HSE06 on r2SCAN geometries predicts that ZnO (P63mc) with Sn on 6.25% of the Zn sites (2.6×10²¹ cm⁻³) (periodic array of neutral dopants, at the undoped r2SCAN lattice, no spin-orbit coupling) (remark: not checked against measurements) has a calculated mean energy of the impurity band in the gap (above the valence band edge) of 1.72 eV, a calculated bottom of the impurity band in the gap (above the valence band edge) of 0.92 eV, a calculated top of the impurity band in the gap (above the valence band edge) of 2.00 eV, a filling of the impurity band in the gap of 100 %, a share on Sn of the impurity band in the gap of 29 % and a share on Sn's neighbors of the impurity band in the gap of 51 %.
HSE06 on r2SCAN geometries gives the 3C polytype of SiC (F-43m) with tin substituting for 6.25% of the carbon at a dopant density of 3.0×10²¹ cm⁻³ (neutral dopants arranged periodically, fixed undoped r2SCAN cell, without spin-orbit interaction) (remark: not checked against measurements; the valence band edge is ill-defined) a calculated mean energy of the impurity band in the gap (above the valence band edge) of 0.72 eV, a calculated bottom of the impurity band in the gap (above the valence band edge) of 0.35 eV, a calculated top of the impurity band in the gap (above the valence band edge) of 1.26 eV, a filling of the impurity band in the gap of 100 %, a share on Sn of the impurity band in the gap of 34 % and a share on Sn's neighbors of the impurity band in the gap of 21 %.
HSE06 on r2SCAN geometries gives 4H-SiC (P63mc) with Sn on 2.08% of the C sites (1.0×10²¹ cm⁻³) (periodic array of neutral dopants, site beside 4 Si (hexagonal), at the undoped r2SCAN lattice, site symmetry 3m, no spin-orbit coupling) (remark: not checked against measurements; another form is close in energy, and other methods may prefer it; the valence band edge is ill-defined) a calculated mean energy of the impurity band in the gap (above the valence band edge) of 0.66 eV, a calculated bottom of the impurity band in the gap (above the valence band edge) of 0.52 eV, a calculated top of the impurity band in the gap (above the valence band edge) of 0.81 eV, a filling of the impurity band in the gap of 100 %, a share on Sn of the impurity band in the gap of 33 % and a share on Sn's neighbors of the impurity band in the gap of 20 %.
r2SCAN meta-GGA gives R3m-phase InGaZnO4 doped on the O site at H/(H + O) = 6.25 at.% (3.1×10²¹ H atoms/cm³) (crystal with Ga and Zn in separate layers, periodic array of neutral dopants, site beside 1 Ga and 3 Zn, at the undoped r2SCAN lattice, no spin-orbit coupling) (remark: not checked against measurements) a calculated mean energy of the impurity band in the gap (above the valence band edge) of 0.06 eV, a calculated bottom of the impurity band in the gap (above the valence band edge) of -0.03 eV, a calculated top of the impurity band in the gap (above the valence band edge) of 0.16 eV, a filling of the impurity band in the gap of 100 %, a share on H of the impurity band in the gap of 6 % and a share on H's neighbors of the impurity band in the gap of 20 %.
HSE06 on r2SCAN geometries gives R3m-phase InGaZnO4 doped on the Ga site at Sb/(Sb + Ga) = 11.1 at.% (1.4×10²¹ Sb atoms/cm³) (crystal with separate Ga and Zn layers, neutral dopants in a periodic supercell, undoped r2SCAN lattice parameters, without SOC) (remark: not checked against measurements) a calculated mean energy of the impurity band in the gap (above the valence band edge) of 2.23 eV, a calculated bottom of the impurity band in the gap (above the valence band edge) of 1.78 eV, a calculated top of the impurity band in the gap (above the valence band edge) of 2.33 eV, a filling of the impurity band in the gap of 100 %, a share on Sb of the impurity band in the gap of 32 % and a share on Sb's neighbors of the impurity band in the gap of 48 %.
LAK on r2SCAN geometries gives β-Ga2O3 (C2/m) with Sb on 8.33% of the Ga sites (3.2×10²¹ cm⁻³) (periodic array of neutral dopants, site beside 6 O, at the undoped r2SCAN lattice, site symmetry m, no spin-orbit coupling) (remark: not checked against measurements) a calculated mean energy of the impurity band in the gap (above the valence band edge) of 2.43 eV, a calculated bottom of the impurity band in the gap (above the valence band edge) of 1.81 eV, a calculated top of the impurity band in the gap (above the valence band edge) of 2.62 eV, a filling of the impurity band in the gap of 100 %, a share on Sb of the impurity band in the gap of 36 % and a share on Sb's neighbors of the impurity band in the gap of 53 %.
HSE06 on r2SCAN geometries gives 3C-SiC (F-43m) with Ga on 6.25% of the C sites (3.0×10²¹ cm⁻³) (periodic array of neutral dopants, at the undoped r2SCAN lattice, no spin-orbit coupling) (remark: not checked against measurements; its carriers are neither clearly free nor bound; the valence band edge is ill-defined) a calculated mean energy of the impurity band in the gap (above the valence band edge) of 1.03 eV, a calculated bottom of the impurity band in the gap (above the valence band edge) of 0.59 eV, a calculated top of the impurity band in the gap (above the valence band edge) of 1.55 eV, a filling of the impurity band in the gap of 84 %, a share on Ga of the impurity band in the gap of 31 % and a share on Ga's neighbors of the impurity band in the gap of 26 %.
r2SCAN meta-GGA gives heavily tellurium-doped 4H-SiC (P6_3mc) with 1.56% silicon-site substitution (7.6×10²⁰ cm⁻³) (uncharged dopants in a regular array, each on a hexagonal site next to 4 carbon atoms, r2SCAN lattice as before doping, 3m symmetry at the dopant, SOC ignored) (remark: not checked against measurements; another form is close in energy, and other methods may prefer it) a calculated mean energy of the impurity band in the gap (above the valence band edge) of 1.85 eV, a calculated bottom of the impurity band in the gap (above the valence band edge) of 1.57 eV, a calculated top of the impurity band in the gap (above the valence band edge) of 1.94 eV, a filling of the impurity band in the gap of 100 %, a share on Te of the impurity band in the gap of 33 % and a share on Te's neighbors of the impurity band in the gap of 33 %.
TASK on r2SCAN geometries gives cubic SiC (3C, F-43m) doped with 4.5×10²⁰ cm⁻³ Bi (0.926% of the C sites) (neutral dopants arranged periodically, fixed undoped r2SCAN cell, without spin-orbit interaction) (remark: not checked against measurements; the valence band edge is ill-defined) a calculated mean energy of the impurity band in the gap (above the valence band edge) of 0.22 eV, a calculated bottom of the impurity band in the gap (above the valence band edge) of 0.13 eV, a calculated top of the impurity band in the gap (above the valence band edge) of 0.32 eV, a filling of the impurity band in the gap of 100 %, a share on Bi of the impurity band in the gap of 25 % and a share on Bi's neighbors of the impurity band in the gap of 12 %.
HSE06 on r2SCAN geometries gives diamond-structure Ge (Fd-3m) in which N replaces 1.56% of the atoms (N_N = 6.8×10²⁰ cm⁻³) (neutral dopants on a regular lattice, r2SCAN cell of the dopant-free crystal, SOC off, L valley used for the CBM) (remark: not checked against measurements) a calculated mean energy of the impurity band in the gap (above the valence band edge) of 0.33 eV, a calculated bottom of the impurity band in the gap (above the valence band edge) of 0.00 eV, a calculated top of the impurity band in the gap (above the valence band edge) of 0.58 eV, a filling of the impurity band in the gap of 50 %, a share on N of the impurity band in the gap of 9 % and a share on N's neighbors of the impurity band in the gap of 26 %.